DFT results

formula	symmetry	theory	average of the 14 shortest interatomic distances from the Ag site [Å]
Co$_{2}$Ni$_{2}$AgAl$_{5}$	P2/m, monoclinic	r2SCAN	2.775